non-crystalline Ta2O5 with 4.7 surface OH groups per square nanometer, bis(acetylacetonato)dioxomolybdenum adsorbed, cell footprint 1.27 nm², gas pressure set to 10 Pa by transition-state theory on optB88-vdW//r2SCAN+rVV10 (remark: not checked against measurements; one patch of a glass that a learned potential made; the slab has a lower form) → log10 of the equilibrium fractional coverage of the molecular (non-dissociated) precursor state at 250 °C, ignoring its reactions 0.0
non-crystalline InGaZnO4 formed by cooling at 3 kelvin per picosecond, O atom (bonded to 1 In and 2 Ga; 2.99 Å from the defect) at an O vacancy (charge 0; the missing O was bonded to 1 In and 2 Ga; nearest metals Ga at 1.7 Å, In at 1.9 Å, Ga at 2.4 Å, In at 3.3 Å and Ga at 3.4 Å) by r²SCAN (remark: such values missed their lab check; a learned potential made the glass) → ¹⁷O quadrupolar coupling constant C_Q 4.77 MHz, EFG tensor asymmetry 0.26
reaction RhCl(CO)2* + O* → RhCl(CO)* + CO2* on the Rh(111) surface by harmonic transition-state theory on optB88-vdW//rev-vdW-DF2 (remark: the same calculation in rev-vdW-DF2 missed its lab check on barriers; the saddle is only one stage's, and another may be higher; a lower path, on which other bonds change too, may exist; DFT didn't follow the whole path) → log10 of the site-normalized forward rate constant in s⁻¹ at unit coverages, 200 °C -3.4, log10 of the site-normalized forward rate constant in s⁻¹ at unit coverages, 300 °C -0.4, log10 of the site-normalized forward rate constant in s⁻¹ at unit coverages, 400 °C 1.6, log10 kb (s⁻¹ per site, unit coverages) at 300 °C 1.9
F on O's site in amorphous Ga-Zn oxide (Ga:Zn = 1:5), at an O site originally bonded to Zn at 1.82 Å, Zn at 2.05 Å, Zn at 2.12 Å, Zn at 2.18 Å by HSE06 (relaxed in HSE06) (remark: a learned potential made the glass; not checked against measurements; one site in one model) → reaction energy ΔE for V_O (charge 0) + ½F2 → filled site (charge +1) with EF at the conduction band minimum (negative if favourable) -3.79 eV, reaction energy ΔE for V_O (charge +2) + ½F2 → filled site (charge +1) with EF at the conduction band minimum (negative if favourable) -4.33 eV
hydroxylated (-111) face of monoclinic-phase HfO2 with singly coordinated OH at 2.3 nm⁻² and bridging OH at 2.3 nm⁻², band of the rock of CH3 bonded to Si (mixed with the bend of OH bonded to two Hf; antisymmetric Si-C stretch of CH3 bonded to Si; the 2nd highest in wavenumber of 3 such; 2 modes per cell) at the reacting site after the step O-H* + SiMe3Cl → O-SiMe3* + HCl, 1.3 nm² surface cell by GGA-PBEsol (remark: not checked against measurements; the product may have lower forms; rough, from few k-points) → in-plane IR intensity per cell (x + y) 46 km/mol
the reaction CO* → C* + O* on Si-terminated PtSi(011) (axes b < a < c) by rev-vdW-DF2 (remark: not checked against measurements; the surface itself rearranges) → reaction energy relative to isolated adsorbed species, without coadsorbate interactions 0.87 eV
pseudomorphic Ti/Pd(100), 3 monolayers by r2SCAN+rVV10 (remark: the slab's magnetism may be an artefact) → Φ 4.16 eV, minimum first-layer–substrate Pd distance 2.70 angstrom, absolute value of the Hirshfeld-projected spin moment per atom, top layer 1.20 Bohr magnetons, d-band center of the top layer relative to the Fermi level 1.29 eV
non-crystalline SiO2 with 4.1 surface OH groups per square nanometer, (1-ethyl-1,4-cyclohexadiene)(ethylbenzene)ruthenium adsorbed on a full inhibitor layer of butylphosphonic acid (bound by BuPO3H2 + OH* → PC4H10O3* + H2O; 3.4 per nm²), less one molecule per cell,, surface cell area 1.45 nm² by optB88-vdW//r2SCAN+rVV10 (remark: not checked against measurements; one patch of a glass that a learned potential made; the slab has a lower form) → energy of molecular adsorption, with negative values meaning bound -1.44 eV
monoclinic (P21/c) Hf0.5Zr0.5O2 with Ga on 3.12% of the cation sites and Ta on 3.12% of the cation sites, stress-free, one quasi-random Hf15Zr15GaTaO64 cell by HSE06 on r2SCAN+rVV10 geometries (remark: not checked against measurements) → highest occupied energy level vs. that of the polar Pca2_1 polymorph, aligned on the anions 0.02 eV, conduction-band-minimum shift from the polar Pca21 phase's value, anion-aligned -0.10 eV
formation of SiF* and an adsorbed chlorine atom from SiClF* on silicon-terminated C49-type TiSi2(021) (Miller indices for a < c < b) by harmonic transition-state theory on r2SCAN+rVV10//rev-vdW-DF2 (remark: the same calculation in rev-vdW-DF2 missed its lab check on barriers) → log10(k1/s⁻¹), forward step, T = 200 °C 4.9, log10(k1/s⁻¹), forward step, T = 300 °C 6.3, log10(k1/s⁻¹), forward step, T = 400 °C 7.2, log10 kb (s⁻¹ per site, unit coverages) at 300 °C 1.3
bixbyite In2O3 (space group Ia-3), Fe on In's site, on the In site with 6 O neighbours at a mean 2.18 Å, net spin 3 μB at charge +2 and 4 μB at charge +1, in a metastable form at charge +1 by DD-r2SCAN (remark: the host also self-traps holes; such barriers missed their lab check, and real ones can be far lower) → Eb,p (classical, CC diagram, q = +1 before capture) 0.01 eV, hole capture barrier from Marcus theory (initial charge state +1) 0.02 eV
heavily doped InP (F-43m) with 3.12% substitution of P by S ([S] = 6.1×10²⁰ cm⁻³), ordered neutral dopants, r2SCAN+rVV10 lattice parameters of the pristine host, spin-orbit coupling neglected by r²SCAN (remark: not checked against measurements) → carrier group velocity at the Fermi surface divided by that of the pristine host band, corrected for the array's zone folding 0.99, spectral weight of the band crossing EF after unfolding 98 %, S band character at EF 2.0 %, fraction of the band on the replaced host atom prior to doping, at the Fermi surface 1.2 %
SiClCH2CHCH2 on Si-terminated CoSi2(111) by rev-vdW-DF2 → closest C(ads)–Si(surf) contact 1.96 angstrom, closest C(ads)–Co(surf) contact 2.20 angstrom, closest Si(ads)–Co(surf) contact 2.24 angstrom, nearest-neighbour distance from adsorbate Si to surface Si 2.37 angstrom, longest intra-adsorbate C-C bond length 1.55 angstrom, d(C–Si) in the adsorbate 1.90 angstrom
amorphous Ga2O3, Ga atom (bonded to 5 O; 3.54 Å from the defect) at interstitial H (charge +1; as a hydroxyl; nearest metals Ga at 2.5 Å, Ga at 2.6 Å, Ga at 2.9 Å, Ga at 3.0 Å and Ga at 3.3 Å) by r²SCAN (remark: such values missed their lab check; a learned potential made the glass; the sign means little, as η is near 1) → ⁷¹Ga C_Q -17.7 MHz, EFG tensor asymmetry 0.96
tungsten hemicarbide (W2C) (space group P-31m, No. 162), diffusion of interstitial H by r2SCAN+rVV10 on rescaled r2SCAN geometries (remark: not checked against measurements; reaching this path from the most stable site may cost more) → 3D migration energy barrier Em without zero-point correction 0.98 eV, 3D diffusion barrier with r2SCAN zero-point correction 1.09 eV
dizirconium silicide (Zr2Si) (space group I4/mcm, No. 140) by r²SCAN (remark: not checked against measurements) → electron-phonon coupling constant λ 0.218, transport electron-phonon coupling constant λtr along a 0.221, transport electron-phonon coupling constant λtr along c 0.249, logarithmic average phonon frequency ω_log 21.5 meV